Computed values

Ga$_{2}$AlP$_{2}$As in I$\bar{4}$m2, pressure: 4 GPa by DFT-PBEsol -> frequency of the lowest Γ-point optical mode (negative values denote imaginary frequencies) 77.30 cm⁻¹, κ$_{l}$,avg (300 K) 30.33 W/mK, κ$_{L}$ (⊥ c, 300 K) 33.15 W/mK, average lattice thermal conductivity of the isotopically pure crystal at 300 K 30.78 W/mK
FeRhCo4 in Amm2 by DFT (LDA) -> calculated energy band gap 0.00 eV
Sb$_{2}$CrO$_{2}$Se$_{3}$ in I4/mmm by HISS -> calculated energy band gap 0.00 eV
LiHfPtTl in F$\bar{4}$3m by DD-RSH-CAM -> calculated E$_{g}$ (direct) 1.944 eV
CuAu-I-type MnPd, under uniaxial strain of +1% in the [001] direction by DFT-PBEsol -> net magnetic moment μ 0.00 Bohr magnetons per atom
Mg$_{2}$B$_{3}$ in C2/m by DFT-r2SCAN -> density of electronic states g(E) within roughly 0.4 eV on either side of the Fermi level 0.388 states/eV per atom, highest phonon frequency at q = 0 for the cell used in the calculation 1340 cm⁻¹
ordered Sn$_{0.9}$Si$_{0.1}$ in R3m, +2% (0001) biaxial strain by DFT-r2SCAN -> a-axis length 4.660 Å, c 55.42 Å, ρ 5.240 g cm⁻³, mean nearest-neighbour distance 2.792 Å, shortest Sn–X distance (X in the first shell) 2.616 Å, maximum first-shell Sn–neighbour separation r$_{max}$ 2.855 Å
BaAlP$_{2}$O$_{8}$ in P$\bar{3}$m1 by DFT-r2SCAN -> heat of formation -2.74 eV/atom
Mg$_{2}$Al$_{2}$S$_{2}$Se$_{3}$ in P$\bar{3}$m1, under uniaxial strain of -1.5% in the [1$\bar{1}$00] direction by r2SCAN+D3(BJ) -> calculated E$_{g}$ (direct) 2.142 eV
CdSiP2 in I-42d, -1% biaxial strain in the (100) plane by DFT-r2SCAN -> ΔE vs. the undeformed cell 1.665 meV/atom, average in-plane stress (σ$_{xx}$ + σ$_{yy}$)/2 (tensile > 0) -1.265 GPa
B$_{2}$AlP$_{2}$As in I$\bar{4}$m2 by DFT-PBEsol -> harmonic mean of the directional hole effective masses 0.279 m0, modulus of rigidity (Hill average) 88.41 GPa, aggregate Young's modulus Y (VRH) 214.2 GPa, second-order elastic constant C$_{11}$ 254.2 GPa, second-order elastic constant C$_{12}$ 31.63 GPa
YPd$_{2}$Zn in Fm$\bar{3}$m by BLYP -> density of electronic states g(E) within roughly 0.2 eV on either side of the Fermi level 0.501 states/eV per atom, average electron speed at the Fermi level 7.197 10⁵ m/s